Calculated properties

We ran hybrid DFT (HSE06) on the Cs 3d5/2 core level of Cs2Zr(IO3)6 in R-3 and found that its binding energy EB (E_VBM = 0) is 717.32 eV.